We ran DFT-r2SCAN on AuMnY2C (P4/mmm, tetragonal) and found that its Y 4d orbital occupancy per atom is 2.1, its occupied Y 4d band center relative to the Fermi level is -2.45 eV, its Mn 3d orbital occupancy per atom is 5.5, its occupied Mn 3d band center relative to the Fermi level is -2.88 eV, its Au 5d orbital occupancy per atom is 9.6 and its occupied Au 5d band center relative to the Fermi level is -4.76 eV.
When GaNiNb4 (P4/mcc, tetragonal) is calculated with DFT-r2SCAN, the L* value is 81, the CIE a* is 1, the colour coordinate b* is 4 and the CIELAB chroma C* is 5.
We ran DFT-r2SCAN on Au5Ga2Ge2 (C2/m) and found that its dNN(Au–Ge) is 2.54 Å and its dNN(Au–Ga) is 2.56 Å.
We ran DFT-r2SCAN on Fe3Pt4Ag (P4/mmm) and found that its Fe 3d orbital occupancy per atom is 6.5, its occupied Fe 3d band center relative to the Fermi level is -3.41 eV, its Pt 5d orbital occupancy per atom is 9.1, its occupied Pt 5d band center relative to the Fermi level is -3.51 eV, its Ag 4d orbital occupancy per atom is 9.8 and its occupied Ag 4d band center relative to the Fermi level is -4.49 eV.
We ran r²SCAN+rVV10 on C5H16CdCl2O9P2 (P-1, triclinic) and found that its ΔEf is -0.88 eV/atom.
When C20H20AsF6O4S8 (P-1) is calculated with r²SCAN+rVV10, the imaginary dielectric function ε2 (interband only) at 0.5 eV is 0.02, the imaginary dielectric function ε2 (interband only) at 0.75 eV is 0.58, the imaginary dielectric function ε2 (interband only) at 1 eV is 0.67, the imaginary dielectric function ε2 (interband only) at 1.25 eV is 0.80, the imaginary dielectric function ε2 (interband only) at 1.5 eV is 2.3 and the imaginary dielectric function ε2 (interband only) at 2 eV is 0.07.
When TaLaO4 (I41/a, tetragonal) is calculated with DFT-r2SCAN (remark: elastically unstable), the single-crystal elastic constant C11 is 193 GPa, the single-crystal elastic constant C12 is 127 GPa, the single-crystal elastic constant C13 is 71.4 GPa, the single-crystal elastic constant C33 is 165 GPa, the single-crystal elastic constant C44 is 33.8 GPa and the single-crystal elastic constant C66 is 29.8 GPa.
We ran DFT-r2SCAN on NiHf3S6 (R-3) and found that its ΔEf is -1.55 eV/atom.
When Al2Zn5Ag4 (P2/m, monoclinic) is calculated with DFT-r2SCAN, the volume per atom is 16.4 Å3/atom.
We ran DFT-r2SCAN on Al3Pd12W (P4/mmm, tetragonal) and found that its imaginary dielectric function ε2 (interband only) at 0.5 eV is 52, its imaginary dielectric function ε2 (interband only) at 0.75 eV is 49, its imaginary dielectric function ε2 (interband only) at 1 eV is 44, its imaginary dielectric function ε2 (interband only) at 1.25 eV is 46, its imaginary dielectric function ε2 (interband only) at 1.5 eV is 41 and its imaginary dielectric function ε2 (interband only) at 2 eV is 32.
We ran DFT-r2SCAN on Zn9Cu4La11 (Cmmm, orthorhombic) and found that its volume per atom is 24.4 Å3/atom.
When CrRb2Se2 (Ibam, orthorhombic) is calculated with r²SCAN+rVV10, the average Bader volume per Rb atom is 30.1 Å3, the average Bader volume per Cr atom is 14.4 Å3 and the average Bader volume per Se atom is 42.7 Å3.